rhombohedral Sn3Ge4Se4Te3 (R3m, no. 160) | DFT (PBEsol) (remark: doubtful: the gap is so narrow that the bands may be inverted) | harmonic mean of the directional hole effective masses: 0.164 m_0
orthorhombic HfSnSi2O8 (Pmmm, no. 47) | r2SCAN+rVV10 | harmonic mean of the directional hole effective masses: 1.492 m_0
monoclinic MgSnO2 (P21/m, no. 11) | DFT (PBEsol) | harmonic mean of the directional hole effective masses: 1.164 m_0
LiCuIBr (P3m1) | r2SCAN meta-GGA (remark: doubtful) | harmonic mean of the directional hole effective masses: 0.705 m_0
trigonal W4S5Se3 (P3m1, no. 156) | PBE+D3(BJ) | harmonic mean of the directional hole effective masses: 0.919 m_0
trigonal Mg2BaP2 (P-3m1, no. 164) | r2SCAN meta-GGA | harmonic mean of the directional hole effective masses: 0.374 m_0
tetragonal V2NbTaO10 (P4, no. 75) | DFT (PBEsol) (remark: doubtful) | harmonic mean of the directional hole effective masses: 1.644 m_0
monoclinic AlGa5P5As (Cm, no. 8) | r2SCAN+rVV10 | harmonic mean of the directional hole effective masses: 0.252 m_0
monoclinic Cd2SSe (Cm, no. 8), [100], [010] shear strain component = +4.5% | r2SCAN meta-GGA | harmonic mean of the directional hole effective masses: 0.337 m_0 | strain energy per atom: 2.459 meV per atom | shear stress σs: 0.638 GPa
rhombohedral TiSiC2 (R3m, no. 160), +1.6% strain applied along the [11-20] axis | GLLB-SC (remark: doubtful) | harmonic mean of the directional hole effective masses: 1.692 m_0
Ga2Al3P3As2 (R3m), +1.5% biaxial strain in the (0001) plane | DFT (PBE) | harmonic mean of the directional hole effective masses: 0.216 m_0 | strain energy per atom: 4.902 meV per atom | average in-plane stress (σxx + σyy)/2 (tensile > 0): 2.403 GPa
monoclinic Cu5Li3O4 (C2, no. 5) | mBJ | harmonic mean of the directional hole effective masses: 1.438 m_0
trigonal Ge3STe2 (P-3m1, no. 164) | DFT (PBE) | harmonic mean of the directional hole effective masses: 0.033 m_0
trigonal Al2LuLaO6 (P-3m1, no. 164), +2.25% (11-20) biaxial strain | DFT (PBE) | harmonic mean of the directional hole effective masses: 1.893 m_0 | strain energy per atom: 8.029 meV per atom | average in-plane stress (σxx + σyy)/2 (tensile > 0): 4.634 GPa
monoclinic TiZr2HfO8 (Pm, no. 6), +2.4% strain applied along the [100] axis | DFT (PBEsol) | harmonic mean of the directional hole effective masses: 2.654 m_0 | strain energy per atom: 2.122 meV per atom | uniaxial stress (+ tensile, − compressive): 1.506 GPa
defect chalcopyrite Ga2CdTe4, +2% (100) biaxial strain | PW91 | harmonic mean of the directional hole effective masses: 0.204 m_0
ReVS4, two-dimensional structure | DFT (PBEsol) | harmonic mean of the directional hole effective masses: 1.850 m_0
trigonal Zn5CdSeTe5 (P3m1, no. 156), (11-20) plane strained biaxially by +2.4%, remaining dimensions unchanged | DFT (PBEsol) (remark: doubtful: the gap is so narrow that the bands may be inverted) | harmonic mean of the directional hole effective masses: 0.194 m_0
trigonal Ga2InP2As (P3m1, no. 156) | DFT (PBE) | harmonic mean of the directional hole effective masses: 0.138 m_0
orthorhombic TiHf3O8 (Amm2, no. 38) | DFT (PBEsol) (remark: doubtful) | harmonic mean of the directional hole effective masses: 1.521 m_0
orthorhombic Ti2ZrBa3O9 (Cmm2, no. 35) | LAK (remark: doubtful) | harmonic mean of the directional hole effective masses: 1.301 m_0
Cu2PbO2 (C2/c), -0.75% biaxial strain in the (001) plane | revPBE+D3(BJ) (remark: doubtful) | harmonic mean of the directional hole effective masses: 1.759 m_0
tetragonal PaNa3F8 (I4/mmm, no. 139) | r2SCAN meta-GGA (remark: doubtful) | harmonic mean of the directional hole effective masses: 2.920 m_0
tetragonal BiOI | DFT-LDA | harmonic mean of the directional hole effective masses: 0.580 m_0
monoclinic Al2Sc3N5 (C2/m, no. 12), -3% (100) biaxial strain | DFT (PBEsol) (remark: doubtful: the gap is so narrow that the bands may be inverted) | harmonic mean of the directional hole effective masses: 0.411 m_0
monoclinic Rb2O6IBr (Cm, no. 8) | DFT (PBEsol) | harmonic mean of the directional hole effective masses: 0.923 m_0 | G_VRH: 15.54 GPa | Young's modulus (Voigt–Reuss–Hill average): 38.12 GPa | Hill-averaged Poisson ratio: 0.227 | polycrystalline longitudinal sound velocity: 3.151 km s⁻¹ | polycrystalline shear wave velocity: 1.873 km s⁻¹
demicheleite-(Br) (BiSBr) | r2SCAN+D4 | harmonic mean of the directional hole effective masses: 1.106 m_0
orthorhombic HfGeSi2O8 (Pmmm, no. 47), at 5 gigapascals | r2SCAN meta-GGA | harmonic mean of the directional hole effective masses: 1.652 m_0
hexagonal GaS (P63mc, no. 186), [1-100], [11-20] shear strain component = +3.38% | DFT-LDA | harmonic mean of the directional hole effective masses: 0.346 m_0
orthorhombic ZnCdSi4O10 (Amm2, no. 38) | DFT (PBEsol) (remark: doubtful) | harmonic mean of the directional hole effective masses: 4.976 m_0
Ca2BiTaO6 (Pmm2) | TPSS (remark: doubtful) | harmonic mean of the directional hole effective masses: 1.214 m_0
orthorhombic Ta2LiRbO6 (Pmm2, no. 25), +1% strain applied along the [100] axis | DFT (PBE) (remark: doubtful) | harmonic mean of the directional hole effective masses: 1.757 m_0